ZrNb2Mo (P4/mmm), (110) surface, 4.6 Å film / DFT-HSE06 / theoretical band gap 0.00 eV
Sr2IrCuO6 (I4/m) / DFT-PBEsol (remark: not the ground state) / density of states within about 0.4 eV of the Fermi level 0.503 states/eV per atom / spin polarisation near the Fermi level 14.29 % / largest spin moment on one atom 1.034 μB
monoclinic LaAlTa2O8 (Cm, no. 8), neutral vacancy on the Ta sublattice (site 1 of 2), supercell size: 24 atoms / EV93 (remark: doubtful: the moment doesn't fit the electron count, so bands are partly filled on this k-mesh) / net spin moment of the cell 1.92 μB / largest spin moment on one atom 0.788 μB
rhombohedral CaZnAsH(11-20) surface (R-3m, no. 166), slab thickness = 10.2 Å / mBEEF (remark: doubtful: it includes the strain energy of another functional's geometry) / surface energy 0.65 J/m2
chalcopyrite copper gallium diselenide, Be-for-Ga substitution, 1 out of 10 / PET-OMat-S (machine-learned potential) / substitution energy -0.20 eV
monoclinic ordered In0.2Ga0.2Al0.6As (Cm, no. 8), neutral Cu at an interstitial site, 30-atom simulation cell, with respect to the elemental phases / SG4 (remark: doubtful: it includes the strain energy of another functional's geometry) / formation energy 1.62 eV
trigonal Ti3TaIn2C2(11-20) surface (P3m1, no. 156), slab thickness = 6.2 Å / DFT-HSE06 / work function 3.54 eV
orthorhombic Y4S3O4 (Amm2, no. 38), As-for-O substitution (site 2 of 3), 1 out of 12 / DFT (LDA) / theoretical widest gap near the Fermi level 1.016 eV / theoretical gap between filled and empty levels 0.000 eV
rhombohedral CdAl4Sb4S(11-20) surface (R3m, no. 160), slab thickness = 8.7 Å / WC / electron affinity 3.88 eV
YMnGe (P4/nmm), (001) surface, 14.3 Å film / DFT-PBEsol / magnetic moment 0.66 μB/atom
MoNi2, (001) surface slab, thickness ≈ 8 Å, indexed as {0001} in the underlying hexagonal cell, Cu substituted for the outermost Ni / DFT-r2SCAN / density of states within about 0.2 eV of the Fermi level 0.513 states/eV per atom
tetragonal Ba2Au4Ga3Sn (P-4m2, no. 115), neutral vacancy on the Ga sublattice (4-fold site), 30-atom simulation cell, with respect to the elemental phases / SOGGA11 (remark: doubtful: it includes the strain energy of another functional's geometry) / formation energy 0.70 eV
trigonal Y3Ni2AuIn3 (P31m, no. 157), neutral O at an interstitial site, supercell size: 27 atoms / HISS / density of states within about 0.4 eV of the Fermi level 0.404 states/eV per atom
cubic TaFeCoGa (F-43m, no. 216) / DFT-PBEsol / theoretical band gap 0.00 eV
orthorhombic Ba2MnTe3 (Pnma, no. 62), Sb-for-Te substitution (site 3 of 3), 1 out of 24 / WC (remark: not the ground state) / theoretical widest gap near the Fermi level 0.679 eV / theoretical gap between filled and empty levels 0.000 eV
Li4SeO5 (C2/c), Nb substituting for Se, 1 in 4 / DFT-PBEsol (remark: doubtful: the moment doesn't fit the electron count, so bands are partly filled on this k-mesh) / net spin moment of the cell 0.885 μB / largest spin moment on one atom 0.084 μB